Relaxed structures from a DFT study of atomic H adsorbed on Mo(321) precovered with 1.8 acac per nm²

They can include metastable forms and reference structures, such as a clean host or a free molecule. Learned potentials proposed many of the starting structures, and made any amorphous part.

A slab (C15H22Mo99O6), relaxed in rev-vdW-DF2 with the first 45 atoms held:
142
Lattice="13.6343 0 0 -5.9991 12.2436 0 0 0 27.5" pbc="T T F"
Mo 0 0 6
Mo 2.363 1.36 6
Mo 4.727 2.721 6
Mo 7.09 4.081 6
Mo 9.453 5.442 6
Mo -1.818 6.802 6
Mo 0.545 8.162 6
Mo 2.909 9.523 6
Mo 5.272 10.883 6
Mo 9.271 0.291 6.841
Mo 11.635 1.652 6.841
Mo 0.364 3.012 6.841
Mo 2.727 4.373 6.841
Mo 5.09 5.733 6.841
Mo 7.453 7.093 6.841
Mo -3.818 8.454 6.841
Mo -1.454 9.814 6.841
Mo 0.909 11.175 6.841
Mo 4.908 0.583 7.683
Mo 7.272 1.943 7.683
Mo 9.635 3.304 7.683
Mo -1.636 4.664 7.683
Mo 0.727 6.025 7.683
Mo 3.09 7.385 7.683
Mo 5.454 8.745 7.683
Mo 7.817 10.106 7.683
Mo -3.454 11.466 7.683
Mo 0.545 0.875 8.525
Mo 2.909 2.235 8.525
Mo 5.272 3.595 8.525
Mo 7.635 4.956 8.525
Mo 9.998 6.316 8.525
Mo -1.272 7.677 8.525
Mo 1.091 9.037 8.525
Mo 3.454 10.397 8.525
Mo 5.817 11.758 8.525
Mo 9.817 1.166 9.366
Mo 12.18 2.526 9.366
Mo 0.909 3.887 9.366
Mo 3.272 5.247 9.366
Mo 5.636 6.608 9.366
Mo 7.999 7.968 9.366
Mo -3.272 9.328 9.366
Mo -0.909 10.689 9.366
Mo 1.454 12.049 9.366
Mo 3.095 0.117 10.221
Mo 5.443 1.471 10.228
Mo 7.817 2.829 10.216
Mo 10.179 4.195 10.212
Mo -1.099 5.554 10.22
Mo 1.273 6.911 10.211
Mo 3.638 8.274 10.214
Mo 5.993 9.635 10.222
Mo -5.266 10.994 10.216
Mo 12.369 0.404 11.029
Mo 3.477 3.142 11.044
Mo 5.824 4.484 11.033
Mo -3.068 7.22 11.043
Mo -0.72 8.568 11.03
Mo 4.025 11.3 11.043
Mo 1.111 1.777 11.076
Mo 8.202 5.853 11.072
Mo 1.658 9.934 11.068
Mo 8.013 0.685 11.853
Mo 10.368 2.061 11.918
Mo -0.915 3.426 11.913
Mo 1.456 4.773 11.859
Mo 3.825 6.149 11.911
Mo 6.183 7.501 11.919
Mo 8.552 8.851 11.853
Mo -2.72 10.227 11.917
Mo -0.352 11.582 11.917
Mo 3.66 1.016 12.805
Mo 6.074 2.313 12.755
Mo 8.346 3.705 12.773
Mo 10.748 5.114 12.776
Mo -0.498 6.405 12.753
Mo 1.802 7.78 12.771
Mo 4.206 9.192 12.771
Mo 6.597 10.48 12.755
Mo -4.755 11.868 12.768
Mo 1.584 2.68 13.47
Mo 8.708 6.74 13.46
Mo 2.164 10.816 13.461
Mo 12.907 1.215 13.553
Mo 3.998 4.077 13.607
Mo 6.372 5.289 13.56
Mo -2.562 8.135 13.582
Mo -0.18 9.373 13.552
Mo 4.531 12.211 13.582
Mo 10.814 3.055 14.248
Mo 4.267 7.125 14.246
Mo -2.265 11.204 14.249
Mo 6.265 0.109 14.278
H 3.331 2.307 14.278
Mo -0.313 4.215 14.279
Mo 6.792 8.285 14.271
Mo 8.562 1.49 14.354
Mo 2 5.6 14.351
Mo -4.53 9.663 14.35
C 11.773 0.641 15.591
C 5.234 4.729 15.616
C -1.319 8.803 15.591
C 12.793 1.699 15.748
C 6.257 5.788 15.746
C -0.292 9.856 15.746
C 10.299 0.779 15.839
O -1.29 3.038 15.766
C 3.761 4.874 15.846
O 5.804 7.127 15.762
C -2.792 8.947 15.84
O -0.735 11.198 15.768
O 9.781 2.102 15.909
O 3.237 6.195 15.91
O -3.306 10.271 15.908
H 5.603 3.772 16.005
H -0.951 7.839 15.964
H 6.146 11.923 15.964
H 1.138 2.111 16.515
H 8.241 6.205 16.499
H 1.69 10.257 16.515
H 0.669 0.398 16.58
H 7.769 4.494 16.588
H 1.211 8.547 16.581
C 0.299 1.427 16.7
C 7.402 5.524 16.697
C 0.846 9.577 16.7
H 3.492 2.956 16.816
H -3.064 7.03 16.804
H 4.037 11.103 16.802
C 3.215 4.009 16.965
H 2.118 4.078 17.009
C -3.319 8.086 16.97
H 9.221 8.173 17.046
H 2.681 12.239 17.043
C 3.776 12.158 16.969
H -0.039 1.566 17.744
H 7.067 5.677 17.741
H 0.506 9.719 17.743
H 10.21 0.243 17.93
H 3.618 4.351 17.936
H -2.881 8.414 17.931

A slab (C15H22Mo99O6), relaxed in rev-vdW-DF2 with the first 45 atoms held:
142
Lattice="13.6343 0 0 -5.9991 12.2436 0 0 0 27.5" pbc="T T F"
Mo 0 0 6
Mo 2.363 1.36 6
Mo 4.727 2.721 6
Mo 7.09 4.081 6
Mo 9.453 5.442 6
Mo -1.818 6.802 6
Mo 0.545 8.162 6
Mo 2.909 9.523 6
Mo 5.272 10.883 6
Mo 9.271 0.291 6.841
Mo 11.635 1.652 6.841
Mo 0.364 3.012 6.841
Mo 2.727 4.373 6.841
Mo 5.09 5.733 6.841
Mo 7.453 7.093 6.841
Mo -3.818 8.454 6.841
Mo -1.454 9.814 6.841
Mo 0.909 11.175 6.841
Mo 4.908 0.583 7.683
Mo 7.272 1.943 7.683
Mo 9.635 3.304 7.683
Mo -1.636 4.664 7.683
Mo 0.727 6.025 7.683
Mo 3.09 7.385 7.683
Mo 5.454 8.745 7.683
Mo 7.817 10.106 7.683
Mo -3.454 11.466 7.683
Mo 0.545 0.875 8.525
Mo 2.909 2.235 8.525
Mo 5.272 3.595 8.525
Mo 7.635 4.956 8.525
Mo 9.998 6.316 8.525
Mo -1.272 7.677 8.525
Mo 1.091 9.037 8.525
Mo 3.454 10.397 8.525
Mo 5.817 11.758 8.525
Mo 9.817 1.166 9.366
Mo 12.18 2.526 9.366
Mo 0.909 3.887 9.366
Mo 3.272 5.247 9.366
Mo 5.636 6.608 9.366
Mo 7.999 7.968 9.366
Mo -3.272 9.328 9.366
Mo -0.909 10.689 9.366
Mo 1.454 12.049 9.366
Mo 3.079 0.113 10.223
Mo 5.454 1.468 10.216
Mo 7.814 2.836 10.21
Mo 10.174 4.191 10.222
Mo -1.087 5.55 10.217
Mo 1.275 6.915 10.214
Mo 3.627 8.273 10.222
Mo 6.002 9.636 10.217
Mo -5.272 11 10.217
Mo 1.111 1.781 11.049
Mo 3.461 3.124 11.028
Mo 8.203 5.859 11.043
Mo -3.082 7.206 11.03
Mo 1.661 9.938 11.045
Mo 4.006 11.282 11.03
Mo 12.377 0.42 11.075
Mo 5.838 4.494 11.069
Mo -0.706 8.575 11.071
Mo 8.003 0.699 11.914
Mo 10.34 2.047 11.885
Mo -0.908 3.413 11.877
Mo 1.466 4.784 11.918
Mo 3.821 6.141 11.918
Mo 6.188 7.49 11.852
Mo 8.546 8.867 11.92
Mo -2.726 10.225 11.918
Mo -0.36 11.568 11.855
Mo 3.684 0.961 12.753
Mo 5.982 2.337 12.768
Mo 8.392 3.743 12.777
Mo 10.771 5.04 12.753
Mo -0.566 6.421 12.773
Mo 1.838 7.825 12.775
Mo 4.236 9.119 12.755
Mo 6.52 10.507 12.772
Mo -4.709 11.917 12.779
Mo 12.872 1.311 13.462
Mo 4 3.931 13.545
Mo 6.342 5.371 13.461
Mo -2.545 8.014 13.55
Mo -0.202 9.451 13.459
Mo 4.528 12.118 13.547
Mo 1.615 2.7 13.587
Mo 8.711 6.769 13.575
Mo 2.165 10.849 13.578
Mo -4.638 9.856 14.246
Mo 6.184 0.133 14.344
Mo 8.474 1.707 14.259
Mo 10.939 2.854 14.328
Mo 1.911 5.762 14.26
Mo 4.437 6.921 14.272
Mo -2.119 11.009 14.272
Mo -0.382 4.24 14.372
Mo 6.742 8.296 14.352
C 2.877 3.36 15.576
C 9.951 7.433 15.591
C 3.401 11.533 15.589
H -1.676 3.771 15.652
C 3.907 4.416 15.735
C -2.659 8.483 15.747
C 10.407 0.361 15.751
O 9.933 1.687 15.823
O 3.462 5.755 15.767
C 8.479 7.578 15.837
O -3.098 9.825 15.754
C 1.926 11.665 15.832
O 7.401 0.742 15.894
H 3.247 2.396 15.946
C 1.41 3.512 15.853
O 0.908 4.834 15.912
O 7.966 8.901 15.907
H 10.319 6.466 15.957
H 3.778 10.572 15.96
H 12.384 0.801 16.51
H 5.881 4.819 16.517
H -0.674 8.888 16.504
H 5.96 11.315 16.53
H 5.41 3.105 16.565
H -1.155 7.177 16.58
C 11.566 0.087 16.683
C 5.041 4.132 16.692
C -1.517 8.209 16.696
H 1.152 1.597 16.823
H 8.209 5.659 16.798
H 1.668 9.748 16.801
C 0.917 2.656 17.004
C 7.95 6.714 16.965
H 6.855 6.798 17.04
C 1.4 10.802 16.962
H 0.305 10.877 17.03
H -0.168 2.761 17.13
H 11.233 0.19 17.733
H 4.695 4.264 17.735
H -1.852 8.356 17.741
H 1.411 2.972 17.941
H 8.386 7.041 17.927
H 1.828 11.139 17.924

A slab (C15H22Mo99O6), relaxed in rev-vdW-DF2 with the first 45 atoms held:
142
Lattice="13.6343 0 0 -5.9991 12.2436 0 0 0 27.5" pbc="T T F"
Mo 0 0 6
Mo 2.363 1.36 6
Mo 4.727 2.721 6
Mo 7.09 4.081 6
Mo 9.453 5.442 6
Mo -1.818 6.802 6
Mo 0.545 8.162 6
Mo 2.909 9.523 6
Mo 5.272 10.883 6
Mo 9.271 0.291 6.841
Mo 11.635 1.652 6.841
Mo 0.364 3.012 6.841
Mo 2.727 4.373 6.841
Mo 5.09 5.733 6.841
Mo 7.453 7.093 6.841
Mo -3.818 8.454 6.841
Mo -1.454 9.814 6.841
Mo 0.909 11.175 6.841
Mo 4.908 0.583 7.683
Mo 7.272 1.943 7.683
Mo 9.635 3.304 7.683
Mo -1.636 4.664 7.683
Mo 0.727 6.025 7.683
Mo 3.09 7.385 7.683
Mo 5.454 8.745 7.683
Mo 7.817 10.106 7.683
Mo -3.454 11.466 7.683
Mo 0.545 0.875 8.525
Mo 2.909 2.235 8.525
Mo 5.272 3.595 8.525
Mo 7.635 4.956 8.525
Mo 9.998 6.316 8.525
Mo -1.272 7.677 8.525
Mo 1.091 9.037 8.525
Mo 3.454 10.397 8.525
Mo 5.817 11.758 8.525
Mo 9.817 1.166 9.366
Mo 12.18 2.526 9.366
Mo 0.909 3.887 9.366
Mo 3.272 5.247 9.366
Mo 5.636 6.608 9.366
Mo 7.999 7.968 9.366
Mo -3.272 9.328 9.366
Mo -0.909 10.689 9.366
Mo 1.454 12.049 9.366
Mo 3.094 0.108 10.213
Mo 5.454 1.472 10.215
Mo 7.807 2.832 10.221
Mo 10.182 4.19 10.213
Mo -1.088 5.554 10.211
Mo 1.263 6.913 10.222
Mo 3.638 8.271 10.213
Mo 6.003 9.638 10.213
Mo -5.278 10.999 10.225
Mo 12.386 0.42 11.048
Mo 1.098 1.771 11.04
Mo 5.843 4.498 11.043
Mo 8.188 5.846 11.028
Mo -0.705 8.58 11.046
Mo 1.643 9.926 11.029
Mo 3.476 3.135 11.07
Mo -3.068 7.215 11.069
Mo 4.023 11.295 11.071
Mo 8.009 0.697 11.912
Mo 10.369 2.048 11.851
Mo -0.905 3.424 11.921
Mo 1.454 4.781 11.927
Mo 3.821 6.131 11.853
Mo 6.186 7.503 11.919
Mo 8.547 8.864 11.916
Mo -2.72 10.214 11.853
Mo -0.352 11.583 11.92
Mo 3.619 0.963 12.778
Mo 6.047 2.385 12.777
Mo 8.415 3.684 12.754
Mo 10.7 5.067 12.762
Mo -0.526 6.478 12.774
Mo 1.873 7.758 12.755
Mo 4.161 9.141 12.768
Mo 6.565 10.554 12.777
Mo -4.68 11.844 12.758
Mo 3.999 4.035 13.463
Mo -2.569 8.098 13.464
Mo 2.182 10.737 13.549
Mo 4.524 12.175 13.462
Mo 12.887 1.333 13.584
Mo 1.617 2.596 13.591
Mo 6.356 5.411 13.578
Mo 8.73 6.655 13.553
Mo -0.196 9.491 13.587
H 3.392 2.229 14.226
Mo 6.635 8.501 14.244
Mo 6.11 0.331 14.252
Mo 8.61 1.48 14.273
Mo 10.907 2.859 14.343
Mo -0.469 4.436 14.255
Mo 2.049 5.571 14.279
Mo 4.37 6.927 14.349
Mo -4.478 9.648 14.271
Mo -2.156 10.995 14.358
C 0.456 2.034 15.63
C 7.586 6.089 15.594
C 1.045 10.17 15.593
C 8.61 7.144 15.745
C 2.073 11.222 15.744
O 7.631 0.321 15.777
C -1.023 2.165 15.844
C 1.454 3.098 15.804
O 1.027 4.437 15.796
C 6.111 6.232 15.836
O 8.166 8.484 15.762
C -0.429 10.316 15.846
O -1.531 3.493 15.903
O 5.595 7.556 15.897
O -0.944 11.644 15.903
H 0.829 1.075 16.011
H 7.955 5.127 15.972
H 1.412 9.206 15.967
H -3.041 7.554 16.504
H 4.066 11.609 16.494
H 3.434 3.513 16.567
H 10.119 5.841 16.579
H 3.57 9.905 16.575
H 2.955 1.801 16.664
C 9.753 6.871 16.695
C 3.217 10.939 16.689
H 12.34 0.256 16.824
C 2.591 2.834 16.761
H 5.835 4.319 16.809
H -0.685 8.412 16.839
C 12.074 1.312 16.977
H 10.979 1.391 17.038
C 5.581 5.376 16.97
H 4.487 5.464 17.042
C -0.951 9.469 16.989
H -2.046 9.544 17.061
H 9.417 7.017 17.739
H 2.886 11.093 17.734
H 2.246 2.995 17.799
H 12.497 1.651 17.941
H 6.017 5.708 17.93
H -0.519 9.814 17.946

A slab (C15H22Mo99O6), relaxed in rev-vdW-DF2 with the first 45 atoms held:
142
Lattice="13.6343 0 0 -5.9991 12.2436 0 0 0 27.5" pbc="T T F"
Mo 0 0 6
Mo 2.363 1.36 6
Mo 4.727 2.721 6
Mo 7.09 4.081 6
Mo 9.453 5.442 6
Mo -1.818 6.802 6
Mo 0.545 8.162 6
Mo 2.909 9.523 6
Mo 5.272 10.883 6
Mo 9.271 0.291 6.841
Mo 11.635 1.652 6.841
Mo 0.364 3.012 6.841
Mo 2.727 4.373 6.841
Mo 5.09 5.733 6.841
Mo 7.453 7.093 6.841
Mo -3.818 8.454 6.841
Mo -1.454 9.814 6.841
Mo 0.909 11.175 6.841
Mo 4.908 0.583 7.683
Mo 7.272 1.943 7.683
Mo 9.635 3.304 7.683
Mo -1.636 4.664 7.683
Mo 0.727 6.025 7.683
Mo 3.09 7.385 7.683
Mo 5.454 8.745 7.683
Mo 7.817 10.106 7.683
Mo -3.454 11.466 7.683
Mo 0.545 0.875 8.525
Mo 2.909 2.235 8.525
Mo 5.272 3.595 8.525
Mo 7.635 4.956 8.525
Mo 9.998 6.316 8.525
Mo -1.272 7.677 8.525
Mo 1.091 9.037 8.525
Mo 3.454 10.397 8.525
Mo 5.817 11.758 8.525
Mo 9.817 1.166 9.366
Mo 12.18 2.526 9.366
Mo 0.909 3.887 9.366
Mo 3.272 5.247 9.366
Mo 5.636 6.608 9.366
Mo 7.999 7.968 9.366
Mo -3.272 9.328 9.366
Mo -0.909 10.689 9.366
Mo 1.454 12.049 9.366
Mo 3.085 0.125 10.226
Mo 5.457 1.468 10.222
Mo 7.814 2.837 10.216
Mo 10.172 4.191 10.224
Mo -1.096 5.554 10.217
Mo 1.271 6.909 10.223
Mo 3.629 8.27 10.216
Mo 6.002 9.638 10.211
Mo -5.27 11.005 10.216
Mo 8.207 5.857 11.041
Mo -3.078 7.207 11.031
Mo 1.657 9.93 11.044
Mo 4.005 11.277 11.025
Mo 12.379 0.421 11.077
Mo 1.111 1.788 11.068
Mo 3.476 3.152 11.068
Mo 5.852 4.495 11.07
Mo -0.709 8.576 11.076
Mo 6.192 7.489 11.847
Mo 8.001 0.693 11.921
Mo 10.338 2.043 11.882
Mo -0.928 3.416 11.875
Mo 1.434 4.777 11.897
Mo 3.824 6.149 11.898
Mo 8.545 8.859 11.912
Mo -2.728 10.228 11.922
Mo -0.363 11.565 11.864
Mo 10.756 5.036 12.743
Mo 4.223 9.123 12.739
Mo 3.685 0.965 12.779
Mo 6.004 2.314 12.772
Mo 8.4 3.732 12.785
Mo -0.546 6.387 12.786
Mo 1.832 7.792 12.785
Mo 6.528 10.504 12.77
Mo -4.706 11.879 12.782
Mo 12.894 1.312 13.463
Mo 1.587 2.651 13.456
Mo 3.95 3.982 13.47
Mo 6.312 5.351 13.455
Mo -2.554 8.01 13.544
Mo -0.201 9.436 13.458
Mo 4.538 12.123 13.536
Mo 8.701 6.778 13.568
Mo 2.17 10.835 13.564
Mo 4.391 6.969 14.232
Mo 6.18 0.142 14.341
Mo 8.496 1.693 14.282
Mo 10.94 2.833 14.346
Mo 2.033 5.652 14.345
Mo 6.727 8.32 14.342
Mo -4.644 9.826 14.261
Mo -2.129 10.996 14.278
Mo -0.381 4.315 14.399
H 3.211 6.427 15.604
C 9.948 7.418 15.608
C 3.434 11.48 15.58
C 10.438 0.308 15.739
C -2.675 8.487 15.746
O 9.949 1.631 15.837
C 8.472 7.534 15.823
O -3.122 9.825 15.774
C 1.963 11.604 15.816
O 7.431 0.679 15.893
O 7.946 8.851 15.925
H 3.815 10.512 15.928
O -1.708 3.92 15.959
O 0.743 5.166 15.965
H 10.332 6.46 15.98
H 12.409 0.775 16.515
H -0.694 8.92 16.49
H 6.026 11.282 16.484
H -1.148 7.202 16.555
C 11.603 0.037 16.666
H 8.178 5.568 16.67
C -1.523 8.225 16.685
H 1.698 9.673 16.748
C 7.908 6.612 16.888
H 6.809 6.673 16.911
C 1.434 10.726 16.932
H 0.339 10.806 17.001
C -1.693 4.155 17.257
C 0.541 5.289 17.263
H 9.823 4.1 17.522
H 1.735 7.023 17.609
H 11.271 0.095 17.721
H -1.85 8.354 17.735
C -0.614 4.795 17.873
H 2.572 5.499 17.896
H 8.296 6.891 17.886
H 1.864 11.04 17.901
H 10.641 2.626 18.01
C 10.733 3.723 18.017
C 1.602 6.008 18.022
H -0.697 4.954 18.948
H 10.763 4.084 19.052
H 1.357 6.075 19.088
